Calculated properties

| crystal | case | method | result |
|---|---|---|---|
| gas-phase formation of Ta(CH₃O)₄(HCOO) and CH₃OH from Ta(CH₃O)₅ and HCOOH by protonolysis | - | ωB97X-D3(BJ) | length of the reacting Ta–O bond in the first reactant 1.92 Å; Mayer's bond order for the reacting tantalum-oxygen bond in the first-listed reactant 1.05; Ta partial charge in the first reactant (Hirshfeld scheme) 0.87 e; R_H–O (reacting bond in reactant 2) 0.97 Å; BO_Mayer(H–O) of the reacting bond in reactant 2 0.95 |
| second intermediate in the cleavage of the Ta–O bond of the Ta₂O₅ cluster model TaO(OH)₂-OTaO(OH)₂ by HF₂⁻ in aqueous solution | 6 further explicit waters, etchant at 1 mol/L, a path on which the metal first binds the new group; at this point: with the bond whole and a new group other than water on the metal | B3LYP-D4/C-PCM | d(Ta–O) for the bond to the leaving group 1.860 Å |
| second intermediate along the pathway by which HF breaks the Ta–O bond of TaO(OH)₂-OTaO(OH)₂ (a cluster representing Ta₂O₅) in water | 4 further explicit waters, etchant at 1 mol/L, a path on which the metal first binds the new group; at this point: with the bond whole and a new group other than water on the metal | B3LYP-D4/C-PCM | d(Ta–O) for the bond to the leaving group 2.170 Å; length of the new Ta-F bond 1.987 Å; angle between the newly bound group and the leaving group at the reaction center 83 ° |